Computed values

With HSE06, we obtain for Rb2SbCl3F2 [P-1] a computed smallest direct gap of 3.78 eV, a bandgap calculated with spin–orbit coupling (SOC) of 3.69 eV and a computed direct band gap with SOC of 3.73 eV.